Simulation summary

[SevenNet-l3i5+D3(BJ) (machine-learned potential)] Ga2In3As3PSb (space group Cm): formation energy = -0.15 eV per atom
[HISS] TiV3N (space group P4/mmm) (remark: doubtful: the cell and its end members may not have kept one structure): energy of mixing from Ti4N and V4N in the Pm-3m structure = -75.31 meV/atom
[DFT (PBEsol)] SmAsTe (space group Pnma), (0 1 0) face, 4.0 Å film: work function = 3.74 eV
[DFT (PBEsol)] Ba2MgGa4Al3 (space group C222), Pb substituting for Ga (site 3 of 3), 1 in 12: density of states within about 0.4 eV of the Fermi level = 0.296 states/eV per atom